We ran PBEsol on the band of the bend of OH bonded to Ru and Si (one mode per cell) at the reacting site before the step O-Ru(EtCp)* + N2H4 → O-Ru(NHNH2)* + EtCpH (earlier: Ru(EtCp)(dmpd) binds at O-H and loses dmpd as Hdmpd; dmpd = 2,4-dimethylpentadienyl) on α-cristobalite SiO2(101) with 4.9 single silanols per nm² (1.6 nm² cell) (remark: such values missed their lab check in r2SCAN+rVV10; another conformer than in r2SCAN+rVV10) and found that its vibrational frequency in the harmonic approximation is 1026 cm^-1.
When the decomposition of IrCl(CO)3* to IrCl(CO)2* + CO* on CH3CH(CH2)CH3-covered Al/Ir-terminated IrAl(110) at 2.0 CH3CH(CH2)CH3/nm² (slab area 1.02 × 10⁻¹⁴ cm² per cell) is calculated with harmonic transition-state theory on RPBE//rev-vdW-DF2 (remark: a bond is so stretched that an adsorbate may be little more than its pieces; an adsorbed state may be short-lived; it may split as it lands; may be too fast, as any rise to the separated fragments isn't counted; further bonds break past the saddle), the log10(k_f/s⁻¹) at 200 °C is 8.5, the log10(k_f/s⁻¹) at 300 °C is 9.3 and the log10(k_f/s⁻¹) at 400 °C is 9.9.
When interstitial H near the interface between nitrided SiO2 and the (11-20) face of 4H-SiC (2.1 Å deep in the amorphous SiO2 measured from interface #1, number of bonds: 1 to N for charge +1 e, 1 to Si for charge -1 e) is calculated with TASK (remark: one site in one model; shallow levels aren't counted; its depth differs with its charge), the favored charge state with the Fermi energy at the 4H-SiC VBM is 1 e and the stable charge q for a Fermi energy at the 4H-SiC conduction-band edge is -1 e.
When a manganese dopant on a silicon site in sinoite (Si2N2O) (charge 0, spin 3/2, about C1 symmetry, nucleus: Mn with 1 O at 1.77 Å and 3 N at 1.81 to 1.84 Å, part of the defect and with the most spin) is calculated with r2SCAN on HSE06 geometries (remark: transition-metal guests' couplings missed their lab check; the orbital term is left out, and may be large), the ⁵⁵Mn isotropic hyperfine coupling constant is -79.8 MHz and the uniaxial hyperfine parameter b of manganese-55 (defined by A∥ = a + 2b) is -18.6 MHz.
We ran LAK with a full core hole on r2SCAN geometries on an O atom (of a hydroxyl; neighbours Zn at 2.02 Å (which has 4 O), In at 2.12 Å (5 O); H at 0.978 Å; 0.98 Å from the defect) at interstitial H (charge +1; as a hydroxyl; nearest metals Zn at 2.4 Å, In at 2.4 Å, Zn at 2.6 Å, Ga at 2.7 Å and Zn at 2.9 Å) in amorphous In-Ga-Zn oxide (In:Ga:Zn = 2:2:1) (1 eV broadening, energy scale calibrated to ZnO's measured peak) (remark: such values missed their lab check; a learned potential made the glass) and found that its O K-edge XANES onset energy at σ = 0.25 Mb is 533.16 eV, its center of gravity of the O K-edge absorption from 528 to 548 eV is 539.10 eV, its location of the 1st of 2 maxima in the O K-edge absorption cross-section is 537.2 eV and its O K-edge photoabsorption peak location (no. 2 of 2) is 545.2 eV.
When an In atom (bonded to 6 O at 2.08 to 2.46 Å) in amorphous In-Ga-Zn oxide (In:Ga:Zn = 10:1:1) (defect-free, quenched sample 7) is calculated with HSE06 on r2SCAN geometries (remark: such values missed their lab check, which had only other elements; a learned potential made the glass), the C_Q (e²qQ/h) of ¹¹⁵In is -246 MHz.
When Mn-substituted InP (F-43m, 3.12% Mn occupancy on the In site, 6.1×10²⁰ cm⁻³) (neutral dopants in periodic images, cell of undoped host at r2SCAN+rVV10, -43m, no SOC) is calculated with r2SCAN (remark: not checked against measurements), the height of the valence-band maximum (VBM) above the Fermi energy is 0.064 eV and the E_C − E_F is 1.132 eV.
We ran HISS on substitutional N_Si near the interface of SiO2 with an Si(001) substrate (1.4 Å into Si from interface 2, 4-fold Si-coordinated site) (remark: one site in one model; the same calculation in HSE06 missed its lab check) and found that its U_eff = E(q+1) + E(q−1) − 2E(q) at q = 0 is 0.98 eV.
We ran PBEsol ΔSCF on r2SCAN geometries on a defect pair of a titanium dopant on a zirconium site and a germanium dopant on a zirconium site in monoclinic ZrO2 [#14] (charge -2, atom: Ti with 7 O at 1.85 to 2.37 Å, part of the defect) (remark: such values missed their lab check, which had only other elements; less sure, as charge may have moved towards the hole) and found that its ΔE_B(Ti 2p) relative to Ti_Zr (q = 0) is -1.00 eV.
When subsurface interstitial Si under the Pd(111) surface (1.7 Si atoms/nm², most stable site 2.15 to 4.3 Å deep) is calculated with rev-vdW-DF2 (remark: metastable, as a structure with a displaced host atom lies lower), the Δz of Si from the topmost clean-surface atoms (positive outward) is -3.20 Å, the nearest Si–Pd separation is 2.21 Å and the Bader net atomic charge Q(Si) is 1.79 e.
When the band of the antisymmetric N-H stretch of weakly hydrogen-bonded NH2 bonded to Al (2 modes per cell) at the reacting site after the step N-H* + N-Hf(NH2)3* → (N)2Hf(NH2)2* + NH3 (earlier: HfCl4 binds at N-H and loses Cl as HCl, then NH3 replaces the grafted group's Cl with NH2, releasing HCl (three times)) on AlN(10-10) with 1 ML NH2 atop surface Al and 1 ML H atop surface N (one per site) (computational cell 0.9 nm² in area) is calculated with r2SCAN+rVV10 (remark: the product may have lower forms), the harmonic band position averaged over modes with intensities as weights is 3590 cm^-1 and the harmonic frequency of the deuterated isotopologue (D replacing H) is 2645 cm^-1.
We ran DLPNO-CCSD(T)/CBS//B3LYP-D4 plus ωB97M-V/SMD solvation on the aqueous cleavage of the Si-N bond of Si(NH2)3-NH2 (a cluster model of silicon nitride) by F⁻ (4 further explicit waters, etchant at 1 mol/L, associative path) (remark: this method missed its lab check) and found that its Gibbs free energy change from the isolated reactants to transition state 3 (silicon–nitrogen bond scission) at 25 °C is 50.5 kJ mol⁻¹ and its G_rel of the product complex (25 °C, reference: infinitely separated reactants) is -15.0 kJ mol⁻¹.